Formula	Space group	System	Theory	Remark	Highest zone-center phonon [cm⁻¹]
LaSr	No. 187	-	PBEsol	without LO-TO splitting	107
Ti2VC3	Immm	-	HISS	without LO-TO splitting	744
Sn$_2$CaBaTe$_4$	No. 10	-	PBEsol	without LO-TO splitting	157
LiIBr₂	#194	+2% strain along the [11̄00] axis, no transverse cell relaxation	r2SCAN	without LO-TO splitting	251
CaSrNBr	No. 166	on the lattice of SrCaNI	HSE06	without LO-TO splitting	440
Ca$_3$SiO	No. 74	-2.4% uniaxial strain along [010]	PBEsol	without LO-TO splitting	434
Ga$_4$InAs$_2$Sb$_3$	No. 44	+2% biaxial strain in the (001) plane	PBEsol	without LO-TO splitting	239
Fe$_2$P (diiron phosphide)	No. 140	-	SevenNet-l3i5 (machine-learned potential)	without LO-TO splitting	495
Zr$_2$Lu$_3$YP$_6$	No. 38	+1.5% biaxial strain in the (010) plane, other dimensions held	r2SCAN	without LO-TO splitting	344
CdAg$_2$SiSeTe$_3$	No. 8	-	r2SCAN	without LO-TO splitting	373
CdRbSbF$_6$	No. 149	-	SevenNet-0 (machine-learned potential)	without LO-TO splitting	396
HfSi$_3$O$_8$	No. 12	-	PBEsol	without LO-TO splitting	881
Sn$_2$Ti$_3$S$_5$Se$_5$	No. 156	-	rVV10	without LO-TO splitting	327
Li$_7$O$_2$I$_3$	No. 139	-	PET-OMat-S (machine-learned potential)	without LO-TO splitting	588
MgSeO$_4$ (magnesium selenate)	No. 63	-	PBEsol	without LO-TO splitting	933
SiSn	No. 24	-	PET-OMAD-S (machine-learned potential)	without LO-TO splitting	437